Simulation summary

LDA gives neutral antisite S on the Te sublattice (STe) (next to 2 Ge and 1 Sn) in ordered Sn$_{0.5}$Ge$_{0.5}$S$_{0.25}$Te$_{0.75}$ (No. 6) (32-atom cell, chemical potentials of the pure elements) (remark: doubtful: it includes the strain energy of another functional's geometry) a defect formation energy of -0.26 eV.
MACE-MPA-0 (machine-learned potential) gives La$_3$AlGa$_4$SnO$_{14}$ (No. 143) a shear modulus (Hill average) of 40.29 GPa, a Young's modulus (Hill average) of 108.8 GPa, a highest zone-centre vibration of the computed cell of 773.7 cm⁻¹, an energy of mixing from La3Ga5SnO14 and La3Al5SnO14 in the P321 structure of -0.455 meV/atom, a Poisson's ratio (Hill average) of 0.351 and a longitudinal speed of sound in a polycrystal of 5.564 km/s.
BEEF-vdW predicts that a neutral missing Pt atom (VPt) (site 2 of 5) in MoCrPt$_{14}$ (No. 123) (32-atom supercell) has a density of states within about 0.4 eV of the Fermi level of 1.151 states/eV per atom, a spin polarisation near the Fermi level of 14.99 %, a net spin moment of the cell of 4.569 μB and a largest spin moment on one atom of 2.700 μB.
PBEsol predicts that NiFe$_3$Co$_3$ (No. 42) has a density of states within about 0.4 eV of the Fermi level of 1.041 states/eV per atom, a spin polarisation near the Fermi level of -56.90 % and a largest spin moment on one atom of 2.581 μB.